First-principles data

A Ga atom (bonded to 4 O; 3.06 Å from the defect) at an O vacancy (charge 0; the missing O was bonded to 2 Ga and 1 Zn; nearest metals Ga at 1.4 Å, Ga at 1.7 Å, Zn at 2.3 Å, Ga at 3.1 Å and Ga at 3.1 Å) in non-crystalline Ga-Zn oxide of metal composition Ga:Zn = 2:1 was studied in r2SCAN (remark: not checked against measurements; a learned potential made the glass; with the core hole its sign may differ), where its initial-state Ga 1s core-level shift (CLS) from the mean Ga binding energy in the defect-free film equals 0.20 eV and its Ga 1s binding energy shift in the initial-state approximation, relative to the same atom without the defect equals 0.12 eV.
A Ga atom (bonded to 4 O; 3.26 Å from the defect) at interstitial H (charge +1; as a hydroxyl; nearest metals Ga at 2.3 Å, Ga at 2.3 Å, Ga at 2.5 Å, Ga at 3.3 Å and Ga at 3.3 Å) in amorphous Ga-Zn oxide (Ga:Zn = 5:1) was studied in r2SCAN (remark: not checked against measurements; a learned potential made the glass; without the cell's charged background, about 0.2 eV higher per unit of positive charge; with the core hole its sign may differ), where its initial-state Ga 1s core-level shift (CLS) from the mean Ga binding energy in the defect-free film equals -0.12 eV and its Ga 1s binding energy shift in the initial-state approximation, relative to the same atom without the defect equals 0.12 eV.
Within r2SCAN, a Ga atom (bonded to 5 O; 3.44 Å from the defect) at interstitial H (charge -1; as H on metal; nearest metals In at 1.8 Å, In at 2.1 Å, In at 2.8 Å, Ga at 3.1 Å and In at 3.2 Å) in amorphous multicomponent oxide with In, Ga and Zn cations in a mole ratio of 2:1:1 (remark: not checked against measurements; a learned potential made the glass; usually not the lowest form at this charge; without the cell's charged background, about 0.2 eV higher per unit of positive charge; with the core hole its sign may differ) is found to have an initial-state Ga 1s core-level shift (CLS) from the mean Ga binding energy in the defect-free film of -0.09 eV and a Ga 1s binding energy shift in the initial-state approximation, relative to the same atom without the defect of -0.26 eV.
Within r2SCAN, a Ga atom (neighbours O at 1.84, 1.87, 1.92 and 1.97 Å; H at 1.73 Å; nearest metal In at 3.11 Å; 1.73 Å from the defect) at an O vacancy with one H 4.3 Å away (charge -1; as H on metal; the missing O was bonded to 2 In and 1 Ga; the metals nearest to the vacant site are In at 1.8 Å, In at 2.0 Å, In at 2.2 Å, In at 2.3 Å and In at 3.8 Å) in amorphous In-Ga oxide (In:Ga = 2:1) (remark: not checked against measurements; a learned potential made the glass; it may ionize in a larger cell; metals trap two of the electrons, and in HSE06 such forms are almost never as stable as charge +1; without the cell's charged background, about 0.2 eV higher per unit of positive charge; with the core hole its sign may differ) is found to have an initial-state Ga 1s core-level shift (CLS) from the mean Ga binding energy in the defect-free film of -0.24 eV and a Ga 1s binding energy shift in the initial-state approximation, relative to the same atom without the defect of 0.11 eV.
A Ga atom (with a share of the trapped electrons; neighbours O at 1.87, 1.87 and 2.04 Å; nearest metal Zn at 2.40 Å; 1.45 Å from the defect) at an O vacancy with one H 2.7 Å away (charge -1; as H on metal; the missing O was bonded to 1 Ga and 2 Zn; the metals nearest to the vacant site are Ga at 1.4 Å, Zn at 1.8 Å, Ga at 2.9 Å, Zn at 3.4 Å and Ga at 3.7 Å) in low-density a-InGaZnO4 (ρ = 5.53 g/cm³) was studied in r2SCAN (remark: not checked against measurements; a learned potential made the glass; metals trap two of the electrons, and in HSE06 such forms are almost never as stable as charge +1; without the cell's charged background, about 0.2 eV higher per unit of positive charge; with the core hole its sign may differ), where its initial-state Ga 1s core-level shift (CLS) from the mean Ga binding energy in the defect-free film equals -0.35 eV and its Ga 1s binding energy shift in the initial-state approximation, relative to the same atom without the defect equals -0.20 eV.
Within r2SCAN, a Ga atom (bonded to 4 O; to 5 O without the defect; 2.56 Å from the defect) at an O vacancy (charge +2; the missing O was bonded to 2 Ga and 2 Zn; nearest metals Ga at 2.2 Å, Zn at 2.4 Å, Zn at 2.5 Å, Ga at 2.6 Å and Ga at 3.2 Å) in amorphous Ga-Zn oxide (Ga:Zn = 1:1) (remark: not checked against measurements; a learned potential made the glass; without the cell's charged background, about 0.2 eV higher per unit of positive charge; with the core hole its sign may differ) is found to have an initial-state Ga 1s core-level shift (CLS) from the mean Ga binding energy in the defect-free film of 0.40 eV and a Ga 1s binding energy shift in the initial-state approximation, relative to the same atom without the defect of 0.33 eV.
Within r2SCAN, a Ga atom (bonded to 5 O; 3.33 Å from the defect) at interstitial H (charge -1; as H on metal; nearest metals Ga at 1.9 Å, Ga at 2.0 Å, In at 2.0 Å, Zn at 2.6 Å and In at 3.3 Å) in amorphous In-Ga-Zn oxide (In:Ga:Zn = 2:3:1) (remark: not checked against measurements; a learned potential made the glass; usually not the lowest form at this charge; without the cell's charged background, about 0.2 eV higher per unit of positive charge; with the core hole its sign may differ) is found to have an initial-state Ga 1s core-level shift (CLS) from the mean Ga binding energy in the defect-free film of -0.14 eV and a Ga 1s binding energy shift in the initial-state approximation, relative to the same atom without the defect of -0.03 eV.
A Ga atom (bonded to 4 O; 3.53 Å from the defect) at an O vacancy (charge 0; the missing O was bonded to 2 In and 1 Ga; nearest metals In at 1.6 Å, Ga at 1.6 Å, In at 2.3 Å, In at 3.2 Å and Ga at 3.5 Å) in non-crystalline In-Ga oxide of metal composition In:Ga = 3:1 was studied in r2SCAN (remark: not checked against measurements; a learned potential made the glass; with the core hole its sign may differ), where its initial-state Ga 1s core-level shift (CLS) from the mean Ga binding energy in the defect-free film equals -0.04 eV and its Ga 1s binding energy shift in the initial-state approximation, relative to the same atom without the defect equals 0.09 eV.
A Ga atom (with a share of the trapped electrons; neighbours O at 1.87, 1.91 and 1.94 Å; nearest metal Zn at 2.46 Å; 1.51 Å from the defect) at an O vacancy with one H 2.1 Å away (charge -1; as H on metal; the missing O was bonded to 1 Ga and 3 Zn; the metals nearest to the vacant site are Ga at 1.5 Å, Zn at 1.7 Å, Zn at 1.8 Å, Zn at 2.0 Å and Zn at 3.3 Å) in amorphous multicomponent oxide with In, Ga and Zn cations in a mole ratio of 1:1:2 was studied in r2SCAN (remark: not checked against measurements; a learned potential made the glass; it may ionize in a larger cell; metals trap two of the electrons, and in HSE06 such forms are almost never as stable as charge +1; without the cell's charged background, about 0.2 eV higher per unit of positive charge; with the core hole its sign may differ), where its initial-state Ga 1s core-level shift (CLS) from the mean Ga binding energy in the defect-free film equals -0.04 eV and its Ga 1s binding energy shift in the initial-state approximation, relative to the same atom without the defect equals 0.12 eV.
Within r2SCAN, a Ga atom (bonded to 4 O; 2.91 Å from the defect) at an O vacancy with one H 2.1 Å away (charge -1; as H on metal; the missing O was bonded to 2 In and 1 Ga; the metals nearest to the vacant site are Ga at 1.6 Å, In at 2.0 Å, In at 2.2 Å, In at 3.7 Å and Ga at 3.7 Å) in non-crystalline In-Ga oxide of metal composition In:Ga = 1:1 (remark: not checked against measurements; a learned potential made the glass; it may ionize in a larger cell; metals trap two of the electrons, and in HSE06 such forms are almost never as stable as charge +1; without the cell's charged background, about 0.2 eV higher per unit of positive charge; with the core hole its sign may differ) is found to have an initial-state Ga 1s core-level shift (CLS) from the mean Ga binding energy in the defect-free film of 0.27 eV and a Ga 1s binding energy shift in the initial-state approximation, relative to the same atom without the defect of 0.06 eV.
Within r2SCAN, a Ga atom (bonded to 5 O; 3.79 Å from the defect) at an O vacancy with one H 3.5 Å away (charge -1; as H on metal; the missing O was bonded to 2 In and 1 Ga; the metals nearest to the vacant site are In at 1.7 Å, In at 1.8 Å, In at 2.1 Å, In at 3.0 Å and In at 3.6 Å) in amorphous In-Ga-Zn oxide (In:Ga:Zn = 4:1:1) (remark: not checked against measurements; a learned potential made the glass; it may ionize in a larger cell; metals trap two of the electrons, and in HSE06 such forms are almost never as stable as charge +1; without the cell's charged background, about 0.2 eV higher per unit of positive charge; with the core hole its sign may differ) is found to have an initial-state Ga 1s core-level shift (CLS) from the mean Ga binding energy in the defect-free film of -0.04 eV and a Ga 1s binding energy shift in the initial-state approximation, relative to the same atom without the defect of -0.12 eV.
A Ga atom (bonded to 4 O; 3.03 Å from the defect) at interstitial H (charge -1; as a hydroxyl; nearest metals Ga at 2.5 Å, In at 2.7 Å, Ga at 2.8 Å, Ga at 3.0 Å and In at 3.1 Å) in amorphous In-Ga oxide (In:Ga = 1:2) was studied in r2SCAN (remark: not checked against measurements; a learned potential made the glass; metals trap two of the electrons, and in HSE06 such forms are almost never as stable as charge +1; without the cell's charged background, about 0.2 eV higher per unit of positive charge; with the core hole its sign may differ), where its initial-state Ga 1s core-level shift (CLS) from the mean Ga binding energy in the defect-free film equals 0.43 eV and its Ga 1s binding energy shift in the initial-state approximation, relative to the same atom without the defect equals -0.07 eV.
A Ga atom (with a share of the trapped electrons; neighbours O at 1.91, 1.93 and 1.97 Å; nearest metal Zn at 2.56 Å; 3.16 Å from the defect) at interstitial H (charge -1; as a hydroxyl; nearest metals Ga at 2.4 Å, Ga at 2.6 Å, Zn at 2.7 Å, Ga at 2.8 Å and In at 3.0 Å) in amorphous multicomponent oxide with In, Ga and Zn cations in a mole ratio of 1:4:1 was studied in r2SCAN (remark: not checked against measurements; a learned potential made the glass; it may ionize in a larger cell; metals trap two of the electrons, and in HSE06 such forms are almost never as stable as charge +1; without the cell's charged background, about 0.2 eV higher per unit of positive charge; with the core hole its sign may differ), where its initial-state Ga 1s core-level shift (CLS) from the mean Ga binding energy in the defect-free film equals -0.50 eV and its Ga 1s binding energy shift in the initial-state approximation, relative to the same atom without the defect equals -0.83 eV.
Within r2SCAN, a Ga atom (bonded to 4 O; 3.32 Å from the defect) at an O vacancy holding one H (charge +1; as H on metal; the missing O was bonded to 3 Ga; nearest metals Ga at 1.8 Å, Ga at 2.1 Å, Ga at 2.4 Å, Ga at 3.2 Å and Ga at 3.5 Å) in amorphous Ga2O3 (remark: not checked against measurements; a learned potential made the glass; without the cell's charged background, about 0.2 eV higher per unit of positive charge; with the core hole its sign may differ) is found to have an initial-state Ga 1s core-level shift (CLS) from the mean Ga binding energy in the defect-free film of 0.27 eV and a Ga 1s binding energy shift in the initial-state approximation, relative to the same atom without the defect of 0.14 eV.
A Ga atom (bonded to 4 O; 3.66 Å from the defect) at an O vacancy with two H 3.6 and 3.9 Å away (charge +2; as one H on metal and a hydroxyl; the missing O was bonded to 1 In and 3 Zn; the metals nearest to the vacant site are Zn at 1.7 Å, Zn at 2.2 Å, Zn at 2.2 Å, In at 2.5 Å and Zn at 3.0 Å) in amorphous multicomponent oxide with In, Ga and Zn cations in a mole ratio of 2:1:3 was studied in r2SCAN (remark: not checked against measurements; a learned potential made the glass; without the cell's charged background, about 0.2 eV higher per unit of positive charge; with the core hole its sign may differ), where its initial-state Ga 1s core-level shift (CLS) from the mean Ga binding energy in the defect-free film equals 0.24 eV and its Ga 1s binding energy shift in the initial-state approximation, relative to the same atom without the defect equals 0.04 eV.
A Ga atom (bonded to 5 O; 2.48 Å from the defect) at an O vacancy (charge +2; the missing O was bonded to 3 Ga; nearest metals Ga at 1.8 Å, Ga at 2.0 Å, Ga at 2.3 Å, Ga at 2.5 Å and Ga at 3.2 Å) in non-crystalline In-Ga oxide of metal composition In:Ga = 1:5 was studied in r2SCAN (remark: not checked against measurements; a learned potential made the glass; includes a lasting rearrangement of the glass; without the cell's charged background, about 0.2 eV higher per unit of positive charge; with the core hole its sign may differ), where its initial-state Ga 1s core-level shift (CLS) from the mean Ga binding energy in the defect-free film equals -0.32 eV and its Ga 1s binding energy shift in the initial-state approximation, relative to the same atom without the defect equals -0.30 eV.
Within r2SCAN, a Ga atom (bonded to 4 O; 3.55 Å from the defect) at an O vacancy (charge +2; the missing O was bonded to 1 In, 1 Ga and 2 Zn; nearest metals Ga at 1.9 Å, Zn at 2.3 Å, Zn at 2.3 Å, In at 2.8 Å and Zn at 3.4 Å) in amorphous multicomponent oxide with In, Ga and Zn cations in a mole ratio of 1:3:2 (remark: not checked against measurements; a learned potential made the glass; without the cell's charged background, about 0.2 eV higher per unit of positive charge; with the core hole its sign may differ) is found to have an initial-state Ga 1s core-level shift (CLS) from the mean Ga binding energy in the defect-free film of 0.25 eV and a Ga 1s binding energy shift in the initial-state approximation, relative to the same atom without the defect of -0.02 eV.
Within r2SCAN, a Ga atom (bonded to 4 O; 3.51 Å from the defect) at an O vacancy (charge +2; the missing O was bonded to 2 In and 1 Ga; nearest metals Ga at 1.8 Å, In at 2.0 Å, In at 2.5 Å, In at 3.4 Å and Zn at 3.5 Å) in amorphous multicomponent oxide with In, Ga and Zn cations in a mole ratio of 3:1:1 (remark: not checked against measurements; a learned potential made the glass; includes a lasting rearrangement of the glass; without the cell's charged background, about 0.2 eV higher per unit of positive charge; with the core hole its sign may differ) is found to have an initial-state Ga 1s core-level shift (CLS) from the mean Ga binding energy in the defect-free film of 0.21 eV and a Ga 1s binding energy shift in the initial-state approximation, relative to the same atom without the defect of 0.25 eV.
A Ga atom (neighbours O at 1.82, 1.82 and 1.86 Å; H at 1.58 Å; nearest metal In at 2.90 Å; 1.58 Å from the defect) at an O vacancy holding two H (charge 0; as two H on metals; the missing O was bonded to 2 In and 1 Ga; nearest metals Ga at 2.0 Å, In at 2.0 Å, In at 2.2 Å, Ga at 3.2 Å and Ga at 3.4 Å) in amorphous multicomponent oxide with In, Ga and Zn cations in a mole ratio of 3:2:1 was studied in r2SCAN (remark: not checked against measurements; a learned potential made the glass; with the core hole its sign may differ), where its initial-state Ga 1s core-level shift (CLS) from the mean Ga binding energy in the defect-free film equals 0.07 eV and its Ga 1s binding energy shift in the initial-state approximation, relative to the same atom without the defect equals 0.11 eV.
Within r2SCAN, a Ga atom (bonded to 4 O; 3.89 Å from the defect) at interstitial H (charge +1; as a hydroxyl; nearest metals Ga at 2.3 Å, Zn at 2.4 Å, Ga at 2.4 Å, Ga at 2.6 Å and Zn at 2.7 Å) in non-crystalline Ga-Zn oxide of metal composition Ga:Zn = 1:2 (remark: not checked against measurements; a learned potential made the glass; without the cell's charged background, about 0.2 eV higher per unit of positive charge; with the core hole its sign may differ) is found to have an initial-state Ga 1s core-level shift (CLS) from the mean Ga binding energy in the defect-free film of 0.15 eV and a Ga 1s binding energy shift in the initial-state approximation, relative to the same atom without the defect of 0.04 eV.
Within r2SCAN, a Ga atom (bonded to 4 O; 3.12 Å from the defect) at an O vacancy (charge 0; the missing O was bonded to 1 Ga and 2 Zn; nearest metals Ga at 1.5 Å, Zn at 1.5 Å, Zn at 1.8 Å, Ga at 3.1 Å and Zn at 3.2 Å) in amorphous Ga-Zn oxide (Ga:Zn = 1:5) (remark: not checked against measurements; a learned potential made the glass; with the core hole its sign may differ) is found to have an initial-state Ga 1s core-level shift (CLS) from the mean Ga binding energy in the defect-free film of 0.22 eV and a Ga 1s binding energy shift in the initial-state approximation, relative to the same atom without the defect of 0.12 eV.
Within r2SCAN, a Ga atom (bonded to 4 O; 2.55 Å from the defect) at interstitial H (charge -1; as H on metal; nearest metals Zn at 1.7 Å, Ga at 1.9 Å, Zn at 2.4 Å, Ga at 2.5 Å and In at 3.4 Å) in amorphous multicomponent oxide with In, Ga and Zn cations in a mole ratio of 1:2:1 (remark: not checked against measurements; a learned potential made the glass; usually not the lowest form at this charge; without the cell's charged background, about 0.2 eV higher per unit of positive charge; with the core hole its sign may differ) is found to have an initial-state Ga 1s core-level shift (CLS) from the mean Ga binding energy in the defect-free film of -0.02 eV and a Ga 1s binding energy shift in the initial-state approximation, relative to the same atom without the defect of 0.08 eV.
A Ga atom (bonded to 4 O; 1.68 Å from the defect) at an O vacancy (charge 0; the missing O was bonded to 2 In and 1 Ga; nearest metals In at 1.6 Å, Ga at 1.7 Å, In at 2.4 Å, Zn at 3.3 Å and In at 3.6 Å) in amorphous multicomponent oxide with In, Ga and Zn cations in a mole ratio of 5:1:6 was studied in r2SCAN (remark: not checked against measurements; a learned potential made the glass; it may ionize in a larger cell; with the core hole its sign may differ), where its initial-state Ga 1s core-level shift (CLS) from the mean Ga binding energy in the defect-free film equals 0.37 eV and its Ga 1s binding energy shift in the initial-state approximation, relative to the same atom without the defect equals 0.30 eV.